Relaxed structures from a DFT study of Y on Ir's site at the 1/2⟨110⟩ edge dislocation in Ir (Fm-3m)

They can include metastable forms and reference structures, such as a clean host or a free molecule. Learned potentials proposed many of the starting structures, and made any amorphous part.

The defect in the dipole's cell (Ir743Y), relaxed in PBEsol with the first 502 atoms held:
744
Lattice="42.242 0 0 0.0701 26.5451 2.3458 0 0 9.383" pbc="T T T"
Ir 19.674 1.133 0.743
Ir 2.668 1.22 0.73
Ir 16.853 1.278 0.72
Ir 5.489 1.352 0.706
Ir 8.315 1.439 0.677
Ir 11.181 1.449 0.669
Ir 14.026 1.4 0.69
Ir 28.224 7.383 0.734
Ir 25.526 7.457 0.736
Ir 22.84 7.565 0.741
Ir 41.702 7.654 0.747
Ir 30.897 0.72 0.81
Ir 33.708 0.748 0.805
Ir 28.086 0.762 0.802
Ir 36.507 0.834 0.788
Ir 25.286 0.861 0.784
Ir 22.484 0.992 0.763
Ir 39.303 0.955 0.769
Ir 42.103 1.085 0.75
Ir 20.177 7.7 0.76
Ir 2.107 7.796 0.775
Ir 17.555 7.863 0.803
Ir 4.707 7.96 0.83
Ir 7.276 8.044 0.896
Ir 9.841 8.022 0.949
Ir 12.414 8.031 0.931
Ir 14.977 8.009 0.867
Ir 6.8 3.602 1.431
Ir 9.733 3.622 1.377
Ir 12.665 3.618 1.392
Ir 26.747 3.003 1.547
Ir 23.969 3.109 1.533
Ir 37.836 3.08 1.538
Ir 21.181 3.238 1.515
Ir 40.616 3.198 1.523
Ir 1.162 3.329 1.503
Ir 18.383 3.382 1.49
Ir 3.962 3.468 1.474
Ir 15.565 3.534 1.456
Ir 24.257 9.728 1.515
Ir 21.604 9.854 1.529
Ir 21.813 16.566 1.547
Ir 29.52 2.937 1.554
Ir 32.292 2.931 1.555
Ir 35.063 2.984 1.55
Ir 18.97 10.005 1.554
Ir 3.313 10.1 1.57
Ir 5.931 10.223 1.606
Ir 13.737 10.248 1.623
Ir 16.351 10.158 1.589
Ir 8.541 10.271 1.633
Ir 11.137 10.272 1.638
Ir 19.172 16.71 1.567
Ir 16.514 16.827 1.579
Ir 5.818 16.881 1.584
Ir 8.494 16.936 1.588
Ir 11.169 16.945 1.59
Ir 13.844 16.908 1.586
Ir 8.284 5.759 2.011
Ir 11.192 5.761 1.983
Ir 14.15 5.728 2.069
Ir 17.116 5.632 2.23
Ir 5.264 5.703 2.182
Ir 30.916 5.138 2.314
Ir 25.435 5.249 2.306
Ir 28.178 5.171 2.312
Ir 33.652 5.159 2.313
Ir 36.393 5.227 2.308
Ir 39.138 5.327 2.3
Ir 22.684 5.359 2.296
Ir 41.892 5.447 2.288
Ir 19.923 5.49 2.277
Ir 2.424 5.579 2.26
Ir 22.99 12.017 2.301
Ir 20.355 12.164 2.323
Ir 23.235 18.714 2.306
Ir 20.597 18.867 2.339
Ir 21.048 25.434 2.341
Ir 40.864 25.39 2.347
Ir 1.424 25.523 2.329
Ir 4.221 25.648 2.309
Ir 18.241 25.573 2.321
Ir 7.017 25.749 2.291
Ir 15.44 25.696 2.301
Ir 9.823 25.798 2.282
Ir 12.638 25.779 2.285
Ir 17.726 12.317 2.352
Ir 4.569 12.395 2.368
Ir 15.094 12.433 2.383
Ir 7.204 12.476 2.398
Ir 9.835 12.503 2.415
Ir 12.462 12.49 2.409
Ir 17.926 18.993 2.353
Ir 4.428 19.056 2.357
Ir 7.128 19.131 2.358
Ir 15.235 19.091 2.356
Ir 9.832 19.166 2.358
Ir 12.534 19.152 2.358
Ir 26.69 25.154 2.39
Ir 23.864 25.29 2.364
Ir 6.901 1.404 3.036
Ir 12.611 1.437 3.022
Ir 9.741 1.451 3.015
Ir 26.686 0.806 3.139
Ir 35.109 0.785 3.143
Ir 23.885 0.924 3.119
Ir 37.904 0.892 3.124
Ir 40.702 1.019 3.105
Ir 21.08 1.062 3.099
Ir 1.263 1.153 3.086
Ir 18.266 1.205 3.077
Ir 4.078 1.289 3.065
Ir 15.44 1.345 3.052
Ir 26.874 7.415 3.08
Ir 24.181 7.507 3.083
Ir 21.505 7.63 3.094
Ir 0.788 7.722 3.104
Ir 18.86 7.777 3.123
Ir 3.413 7.877 3.145
Ir 21.742 14.33 3.109
Ir 19.109 14.479 3.132
Ir 16.465 14.604 3.149
Ir 19.435 21.139 3.143
Ir 2.979 21.211 3.135
Ir 5.723 21.307 3.128
Ir 13.938 21.339 3.125
Ir 16.682 21.254 3.132
Ir 8.463 21.368 3.123
Ir 11.2 21.38 3.123
Ir 29.49 0.733 3.153
Ir 32.305 0.725 3.155
Ir 16.264 7.949 3.179
Ir 5.994 8.019 3.209
Ir 13.695 8.034 3.247
Ir 5.849 14.661 3.157
Ir 8.505 14.715 3.168
Ir 11.159 14.723 3.171
Ir 13.813 14.687 3.163
Ir 25.017 20.865 3.222
Ir 22.2 21.005 3.166
Ir 8.557 8.041 3.273
Ir 11.129 8.018 3.297
Ir 8.262 3.624 3.741
Ir 11.193 3.619 3.722
Ir 19.783 3.308 3.849
Ir 2.56 3.398 3.836
Ir 5.374 3.54 3.803
Ir 16.979 3.456 3.82
Ir 14.134 3.597 3.773
Ir 30.906 2.926 3.9
Ir 28.134 2.964 3.897
Ir 33.677 2.951 3.899
Ir 36.449 3.028 3.89
Ir 25.36 3.052 3.886
Ir 39.225 3.137 3.877
Ir 22.576 3.172 3.871
Ir 42.009 3.262 3.859
Ir 25.59 9.676 3.856
Ir 22.928 9.787 3.867
Ir 20.285 9.927 3.886
Ir 2.001 10.024 3.9
Ir 17.659 10.085 3.916
Ir 4.623 10.17 3.934
Ir 23.126 16.487 3.878
Ir 20.495 16.641 3.904
Ir 4.482 16.838 3.927
Ir 17.845 16.773 3.92
Ir 7.156 16.914 3.933
Ir 9.832 16.946 3.935
Ir 12.507 16.933 3.934
Ir 15.18 16.873 3.929
Ir 1.507 23.342 3.911
Ir 20.944 23.258 3.926
Ir 18.154 23.39 3.906
Ir 4.286 23.459 3.897
Ir 7.058 23.548 3.886
Ir 15.374 23.501 3.892
Ir 9.83 23.593 3.882
Ir 12.601 23.575 3.884
Ir 15.043 10.213 3.953
Ir 7.238 10.257 3.968
Ir 9.84 10.274 3.984
Ir 12.435 10.265 3.979
Ir 23.743 23.113 3.952
Ir 9.744 5.763 4.33
Ir 6.777 5.737 4.43
Ir 12.648 5.752 4.35
Ir 15.676 5.691 4.517
Ir 24.061 5.301 4.647
Ir 37.765 5.274 4.65
Ir 21.305 5.423 4.634
Ir 40.514 5.385 4.641
Ir 1.031 5.513 4.623
Ir 3.833 5.646 4.58
Ir 18.526 5.561 4.604
Ir 24.311 11.953 4.638
Ir 5.619 25.703 4.646
Ir 14.04 25.745 4.637
Ir 8.418 25.781 4.63
Ir 11.232 25.798 4.628
Ir 29.547 5.148 4.66
Ir 32.284 5.142 4.66
Ir 26.807 5.205 4.655
Ir 35.022 5.188 4.657
Ir 21.671 12.089 4.657
Ir 19.04 12.241 4.683
Ir 3.253 12.332 4.699
Ir 5.886 12.443 4.729
Ir 16.41 12.382 4.713
Ir 13.778 12.468 4.744
Ir 21.922 18.794 4.672
Ir 19.265 18.933 4.693
Ir 16.582 19.046 4.701
Ir 5.777 19.098 4.703
Ir 13.885 19.127 4.703
Ir 8.48 19.154 4.704
Ir 11.183 19.165 4.704
Ir 25.277 25.217 4.721
Ir 22.454 25.363 4.698
Ir 19.644 25.504 4.677
Ir 42.266 25.457 4.684
Ir 2.823 25.587 4.665
Ir 16.84 25.638 4.656
Ir 8.52 12.495 4.755
Ir 11.148 12.501 4.761
Ir 28.104 25.104 4.752
Ir 19.675 1.132 5.434
Ir 42.103 1.085 5.442
Ir 2.668 1.22 5.422
Ir 16.853 1.279 5.411
Ir 5.489 1.353 5.398
Ir 8.315 1.439 5.369
Ir 11.181 1.449 5.36
Ir 14.027 1.4 5.381
Ir 28.224 7.383 5.425
Ir 25.526 7.457 5.427
Ir 22.84 7.565 5.433
Ir 41.702 7.653 5.439
Ir 23.057 14.252 5.441
Ir 30.897 0.719 5.501
Ir 33.708 0.748 5.496
Ir 28.086 0.762 5.494
Ir 36.507 0.834 5.479
Ir 25.286 0.861 5.475
Ir 22.484 0.992 5.455
Ir 39.303 0.955 5.46
Ir 20.177 7.7 5.451
Ir 2.107 7.796 5.467
Ir 17.555 7.863 5.494
Ir 4.706 7.96 5.521
Ir 20.427 14.406 5.467
Ir 17.789 14.546 5.487
Ir 4.521 14.617 5.497
Ir 7.177 14.694 5.509
Ir 9.832 14.725 5.517
Ir 12.485 14.711 5.514
Ir 15.139 14.652 5.502
Ir 23.603 20.935 5.532
Ir 20.814 21.075 5.497
Ir 18.057 21.2 5.483
Ir 4.352 21.263 5.477
Ir 7.094 21.343 5.471
Ir 15.309 21.3 5.474
Ir 9.832 21.38 5.468
Ir 12.568 21.366 5.469
Ir 7.276 8.044 5.588
Ir 9.841 8.022 5.641
Ir 12.414 8.031 5.622
Ir 14.977 8.009 5.559
Ir 15.564 3.534 6.148
Ir 6.8 3.602 6.122
Ir 9.733 3.622 6.068
Ir 12.665 3.618 6.084
Ir 29.52 2.937 6.245
Ir 32.292 2.931 6.246
Ir 26.747 3.003 6.238
Ir 35.063 2.984 6.241
Ir 23.969 3.109 6.225
Ir 37.836 3.08 6.229
Ir 21.181 3.238 6.207
Ir 40.616 3.198 6.214
Ir 1.162 3.329 6.194
Ir 18.384 3.381 6.181
Ir 3.962 3.468 6.166
Ir 24.257 9.728 6.206
Ir 21.604 9.854 6.221
Ir 18.97 10.005 6.245
Ir 21.813 16.566 6.238
Ir 2.897 23.403 6.249
Ir 16.763 23.449 6.244
Ir 5.673 23.508 6.236
Ir 13.988 23.544 6.232
Ir 8.444 23.577 6.229
Ir 11.215 23.592 6.228
Ir 3.313 10.1 6.262
Ir 5.931 10.223 6.298
Ir 13.737 10.248 6.314
Ir 16.351 10.158 6.28
Ir 8.541 10.271 6.324
Ir 11.137 10.272 6.33
Ir 19.172 16.71 6.259
Ir 16.514 16.827 6.271
Ir 5.818 16.881 6.276
Ir 8.494 16.936 6.28
Ir 11.169 16.945 6.281
Ir 13.844 16.908 6.277
Ir 25.15 23.037 6.315
Ir 22.343 23.187 6.283
Ir 19.548 23.326 6.261
Ir 8.284 5.759 6.702
Ir 11.192 5.761 6.675
Ir 14.15 5.728 6.76
Ir 17.116 5.632 6.922
Ir 5.264 5.703 6.873
Ir 30.916 5.138 7.006
Ir 25.435 5.249 6.998
Ir 28.178 5.17 7.004
Ir 33.652 5.159 7.005
Ir 36.393 5.227 7
Ir 39.138 5.327 6.992
Ir 22.684 5.359 6.987
Ir 41.892 5.447 6.98
Ir 19.923 5.49 6.968
Ir 2.424 5.579 6.952
Ir 22.99 12.017 6.993
Ir 20.355 12.164 7.015
Ir 17.726 12.317 7.043
Ir 23.235 18.714 6.997
Ir 20.597 18.867 7.031
Ir 17.926 18.993 7.044
Ir 4.428 19.056 7.048
Ir 7.128 19.131 7.049
Ir 15.235 19.091 7.048
Ir 9.832 19.166 7.05
Ir 12.534 19.152 7.049
Ir 21.048 25.434 7.033
Ir 40.864 25.39 7.039
Ir 1.424 25.523 7.02
Ir 4.221 25.648 7.001
Ir 18.241 25.573 7.013
Ir 7.017 25.749 6.983
Ir 15.441 25.696 6.992
Ir 9.823 25.798 6.973
Ir 12.638 25.779 6.977
Ir 4.569 12.395 7.059
Ir 15.094 12.433 7.075
Ir 7.204 12.476 7.089
Ir 9.835 12.503 7.106
Ir 12.462 12.49 7.101
Ir 26.691 25.154 7.082
Ir 23.864 25.29 7.055
Ir 15.44 1.345 7.743
Ir 6.901 1.405 7.728
Ir 12.611 1.437 7.714
Ir 9.741 1.451 7.706
Ir 29.49 0.733 7.845
Ir 32.305 0.726 7.846
Ir 26.686 0.806 7.831
Ir 35.109 0.785 7.834
Ir 23.885 0.924 7.811
Ir 37.904 0.892 7.816
Ir 40.702 1.019 7.797
Ir 21.08 1.062 7.791
Ir 1.264 1.153 7.778
Ir 18.266 1.205 7.769
Ir 4.078 1.289 7.756
Ir 26.874 7.415 7.772
Ir 24.181 7.507 7.775
Ir 21.505 7.63 7.786
Ir 0.788 7.722 7.796
Ir 18.86 7.777 7.815
Ir 3.413 7.877 7.837
Ir 21.742 14.33 7.801
Ir 19.109 14.479 7.824
Ir 16.465 14.604 7.841
Ir 5.849 14.661 7.849
Ir 19.435 21.139 7.835
Ir 2.979 21.211 7.827
Ir 5.723 21.307 7.819
Ir 13.938 21.339 7.817
Ir 16.682 21.254 7.824
Ir 8.463 21.368 7.815
Ir 11.2 21.38 7.814
Ir 16.264 7.949 7.87
Ir 5.994 8.019 7.9
Ir 13.695 8.034 7.938
Ir 8.505 14.715 7.86
Ir 11.159 14.723 7.863
Ir 13.813 14.687 7.855
Ir 25.017 20.865 7.913
Ir 22.2 21.005 7.857
Ir 8.558 8.041 7.964
Ir 11.129 8.018 7.988
Ir 8.262 3.625 8.433
Ir 11.194 3.619 8.413
Ir 19.783 3.308 8.541
Ir 2.56 3.398 8.527
Ir 5.374 3.54 8.494
Ir 16.979 3.456 8.511
Ir 14.134 3.597 8.465
Ir 25.59 9.676 8.547
Ir 30.906 2.926 8.592
Ir 28.134 2.964 8.589
Ir 33.677 2.951 8.591
Ir 36.449 3.028 8.582
Ir 25.359 3.052 8.578
Ir 39.225 3.137 8.568
Ir 22.576 3.172 8.562
Ir 42.009 3.262 8.551
Ir 22.928 9.787 8.558
Ir 20.285 9.927 8.577
Ir 2.001 10.024 8.591
Ir 17.659 10.085 8.608
Ir 4.623 10.17 8.625
Ir 15.043 10.213 8.644
Ir 23.126 16.487 8.569
Ir 20.495 16.641 8.596
Ir 4.482 16.838 8.619
Ir 17.845 16.773 8.612
Ir 7.156 16.914 8.624
Ir 9.832 16.946 8.627
Ir 12.507 16.933 8.625
Ir 15.18 16.873 8.62
Ir 23.743 23.113 8.644
Ir 1.507 23.342 8.603
Ir 20.944 23.258 8.617
Ir 18.154 23.39 8.598
Ir 4.286 23.459 8.588
Ir 7.058 23.548 8.577
Ir 15.374 23.501 8.583
Ir 9.83 23.593 8.574
Ir 12.601 23.575 8.575
Ir 7.238 10.257 8.659
Ir 9.84 10.274 8.675
Ir 12.435 10.265 8.671
Ir 9.744 5.764 9.022
Ir 12.648 5.752 9.041
Ir 6.776 5.737 9.122
Ir 15.676 5.691 9.209
Ir 26.807 5.205 9.347
Ir 35.022 5.188 9.348
Ir 24.061 5.301 9.339
Ir 37.765 5.274 9.342
Ir 21.305 5.423 9.326
Ir 40.515 5.385 9.332
Ir 1.031 5.513 9.315
Ir 3.833 5.646 9.271
Ir 18.526 5.561 9.295
Ir 24.311 11.953 9.33
Ir 21.671 12.089 9.349
Ir 16.84 25.638 9.348
Ir 5.619 25.703 9.337
Ir 14.04 25.745 9.329
Ir 8.418 25.781 9.322
Ir 11.232 25.798 9.319
Ir 29.547 5.148 9.351
Ir 32.284 5.142 9.352
Ir 19.04 12.241 9.374
Ir 3.253 12.332 9.39
Ir 5.886 12.443 9.421
Ir 16.41 12.382 9.404
Ir 8.52 12.495 9.446
Ir 13.777 12.468 9.436
Ir 21.922 18.794 9.363
Ir 19.265 18.933 9.385
Ir 16.582 19.046 9.392
Ir 5.777 19.098 9.395
Ir 13.885 19.127 9.395
Ir 8.48 19.154 9.395
Ir 11.183 19.165 9.395
Ir 28.104 25.105 9.444
Ir 25.277 25.217 9.413
Ir 22.454 25.363 9.389
Ir 19.644 25.504 9.369
Ir 42.266 25.457 9.375
Ir 2.823 25.587 9.356
Ir 11.148 12.501 9.452
Ir 23.057 14.252 10.132
Ir 20.427 14.406 10.159
Ir 17.789 14.546 10.179
Ir 4.521 14.617 10.188
Ir 7.177 14.694 10.201
Ir 9.832 14.725 10.209
Ir 12.485 14.711 10.206
Ir 15.139 14.652 10.194
Ir 23.603 20.935 10.224
Ir 20.814 21.075 10.189
Ir 18.057 21.2 10.175
Ir 4.352 21.263 10.168
Ir 7.094 21.343 10.162
Ir 15.309 21.3 10.166
Ir 9.832 21.38 10.16
Ir 12.568 21.366 10.161
Ir 2.897 23.403 10.941
Ir 16.763 23.449 10.936
Ir 5.673 23.508 10.928
Ir 13.988 23.544 10.924
Ir 8.444 23.577 10.92
Ir 11.215 23.592 10.92
Ir 25.15 23.037 11.006
Ir 22.343 23.187 10.975
Ir 19.548 23.326 10.952
Ir 30.925 7.35 0.733
Ir 33.629 7.37 0.734
Ir 36.332 7.432 0.734
Ir 39.027 7.528 0.736
Ir 32.206 16.254 1.448
Ir 26.924 9.633 1.507
Ir 29.597 9.581 1.503
Ir 32.272 9.569 1.504
Ir 34.949 9.615 1.506
Ir 37.623 9.688 1.513
Ir 40.285 9.811 1.522
Ir 0.687 9.948 1.54
Ir 27.05 16.293 1.477
Ir 29.626 16.253 1.454
Y 34.859 16.309 1.466
Ir 24.435 16.408 1.514
Ir 37.528 16.375 1.511
Ir 40.135 16.52 1.542
Ir 0.497 16.662 1.563
Ir 3.151 16.787 1.577
Ir 30.943 18.501 2.135
Ir 25.819 18.546 2.246
Ir 28.38 18.49 2.181
Ir 33.5 18.576 2.184
Ir 36.125 18.592 2.243
Ir 28.288 11.822 2.271
Ir 30.943 11.796 2.265
Ir 33.595 11.806 2.272
Ir 25.634 11.897 2.285
Ir 36.255 11.864 2.284
Ir 38.905 11.976 2.295
Ir 41.547 12.112 2.314
Ir 1.939 12.259 2.338
Ir 38.707 18.659 2.291
Ir 41.327 18.825 2.337
Ir 1.745 18.95 2.351
Ir 29.517 25.082 2.419
Ir 32.388 25.08 2.423
Ir 35.229 25.134 2.396
Ir 38.053 25.255 2.369
Ir 29.634 14.026 3.022
Ir 32.271 14.033 3.016
Ir 27.002 14.071 3.047
Ir 29.574 7.361 3.079
Ir 32.277 7.355 3.079
Ir 34.981 7.396 3.079
Ir 37.681 7.476 3.081
Ir 40.367 7.588 3.086
Ir 34.897 14.008 3.073
Ir 24.371 14.178 3.079
Ir 37.524 14.15 3.064
Ir 40.166 14.281 3.098
Ir 0.558 14.426 3.124
Ir 3.198 14.56 3.143
Ir 0.228 21.095 3.147
Ir 39.697 20.966 3.176
Ir 36.881 20.879 3.263
Ir 28.021 20.785 3.398
Ir 33.867 20.809 3.433
Ir 30.944 20.759 3.454
Ir 28.26 9.601 3.85
Ir 30.935 9.573 3.847
Ir 33.609 9.583 3.849
Ir 30.949 16.25 3.799
Ir 25.74 16.341 3.841
Ir 28.347 16.265 3.812
Ir 33.539 16.255 3.848
Ir 36.288 9.643 3.854
Ir 38.955 9.749 3.861
Ir 41.609 9.877 3.875
Ir 36.187 16.316 3.879
Ir 38.794 16.442 3.874
Ir 41.426 16.594 3.902
Ir 1.825 16.728 3.917
Ir 40.964 23.215 3.931
Ir 26.57 22.961 3.989
Ir 35.341 22.952 4.003
Ir 38.166 23.08 3.962
Ir 29.489 22.905 4.054
Ir 32.39 22.911 4.059
Ir 29.666 18.495 4.497
Ir 32.238 18.489 4.495
Ir 34.813 18.487 4.526
Ir 29.615 11.803 4.613
Ir 32.269 11.797 4.612
Ir 34.925 11.803 4.641
Ir 26.961 11.854 4.623
Ir 37.58 11.918 4.633
Ir 40.228 12.04 4.648
Ir 27.105 18.501 4.557
Ir 24.533 18.626 4.624
Ir 37.395 18.597 4.601
Ir 0.621 12.186 4.67
Ir 40.001 18.748 4.663
Ir 0.409 18.889 4.691
Ir 3.084 19.007 4.701
Ir 36.643 25.191 4.729
Ir 39.461 25.325 4.704
Ir 30.952 25.078 4.772
Ir 33.816 25.094 4.755
Ir 30.926 7.352 5.424
Ir 33.629 7.369 5.426
Ir 36.332 7.431 5.427
Ir 39.026 7.53 5.428
Ir 28.318 14.042 5.378
Ir 30.948 14.017 5.364
Ir 33.578 14.026 5.382
Ir 25.686 14.117 5.409
Ir 36.216 14.089 5.406
Ir 38.851 14.203 5.429
Ir 41.483 14.353 5.458
Ir 1.877 14.497 5.48
Ir 38.302 20.9 5.548
Ir 41.091 21.03 5.502
Ir 1.604 21.156 5.487
Ir 26.49 20.816 5.646
Ir 35.371 20.797 5.683
Ir 29.501 20.764 5.791
Ir 32.385 20.765 5.782
Ir 32.225 16.249 6.143
Ir 29.644 16.253 6.145
Ir 26.924 9.633 6.198
Ir 29.596 9.579 6.193
Ir 32.271 9.573 6.193
Ir 34.949 9.612 6.197
Ir 37.623 9.695 6.202
Ir 40.285 9.809 6.213
Ir 0.687 9.948 6.231
Ir 27.046 16.293 6.169
Ir 34.859 16.276 6.162
Ir 24.433 16.408 6.205
Ir 37.509 16.373 6.194
Ir 40.114 16.519 6.232
Ir 0.501 16.663 6.255
Ir 3.153 16.787 6.268
Ir 36.755 23.002 6.326
Ir 39.569 23.147 6.291
Ir 0.115 23.28 6.267
Ir 28.012 22.912 6.368
Ir 30.943 22.909 6.408
Ir 33.875 22.909 6.378
Ir 30.956 18.507 6.828
Ir 25.822 18.548 6.936
Ir 28.387 18.486 6.872
Ir 33.533 18.493 6.855
Ir 36.112 18.513 6.907
Ir 28.287 11.822 6.963
Ir 30.94 11.795 6.954
Ir 33.595 11.808 6.967
Ir 25.634 11.897 6.976
Ir 36.255 11.869 6.977
Ir 38.908 11.975 6.983
Ir 41.548 12.111 7.005
Ir 1.938 12.259 7.03
Ir 38.692 18.671 6.986
Ir 41.322 18.821 7.027
Ir 1.744 18.95 7.043
Ir 29.519 25.081 7.109
Ir 32.392 25.079 7.111
Ir 35.228 25.133 7.088
Ir 38.052 25.252 7.061
Ir 29.634 14.025 7.716
Ir 32.261 14.018 7.717
Ir 27.001 14.072 7.738
Ir 34.898 14.06 7.743
Ir 29.575 7.363 7.771
Ir 32.276 7.354 7.77
Ir 34.981 7.396 7.77
Ir 37.682 7.477 7.771
Ir 40.367 7.589 7.777
Ir 37.537 14.134 7.764
Ir 24.371 14.178 7.77
Ir 40.167 14.279 7.791
Ir 0.559 14.426 7.815
Ir 3.199 14.56 7.834
Ir 0.227 21.094 7.838
Ir 36.875 20.826 7.933
Ir 39.703 20.963 7.866
Ir 28.021 20.783 8.089
Ir 30.949 20.761 8.146
Ir 33.814 20.801 8.095
Ir 28.259 9.6 8.541
Ir 30.934 9.572 8.539
Ir 33.611 9.58 8.541
Ir 36.286 9.64 8.545
Ir 30.949 16.249 8.482
Ir 25.74 16.341 8.532
Ir 28.347 16.264 8.496
Ir 33.535 16.264 8.451
Ir 36.187 16.316 8.478
Ir 38.955 9.749 8.553
Ir 41.609 9.876 8.567
Ir 38.795 16.438 8.557
Ir 41.426 16.591 8.586
Ir 1.825 16.728 8.608
Ir 40.963 23.214 8.624
Ir 29.488 22.905 8.745
Ir 32.39 22.921 8.747
Ir 35.334 22.937 8.689
Ir 26.569 22.961 8.68
Ir 38.165 23.071 8.651
Ir 27.107 18.5 9.246
Ir 29.669 18.491 9.189
Ir 32.258 18.485 9.196
Ir 34.831 18.561 9.181
Ir 29.611 11.803 9.304
Ir 32.255 11.767 9.297
Ir 34.924 11.827 9.31
Ir 26.96 11.853 9.314
Ir 37.593 11.888 9.318
Ir 40.231 12.042 9.34
Ir 24.534 18.626 9.316
Ir 37.396 18.562 9.31
Ir 0.623 12.184 9.362
Ir 40.003 18.747 9.355
Ir 0.409 18.889 9.381
Ir 3.085 19.007 9.392
Ir 33.815 25.095 9.448
Ir 36.641 25.188 9.416
Ir 39.459 25.322 9.395
Ir 30.95 25.079 9.463
Ir 28.315 14.038 10.068
Ir 30.945 14.016 10.058
Ir 33.563 13.993 10.056
Ir 36.231 14.041 10.082
Ir 25.685 14.118 10.101
Ir 38.852 14.204 10.124
Ir 41.485 14.351 10.148
Ir 1.878 14.497 10.172
Ir 38.291 20.891 10.238
Ir 41.09 21.03 10.195
Ir 1.604 21.156 10.178
Ir 26.49 20.815 10.337
Ir 35.343 20.814 10.385
Ir 29.5 20.764 10.479
Ir 32.376 20.776 10.472
Ir 36.757 23.006 11.007
Ir 39.566 23.144 10.98
Ir 0.116 23.28 10.958
Ir 28.012 22.912 11.059
Ir 30.945 22.911 11.101
Ir 33.868 22.918 11.072
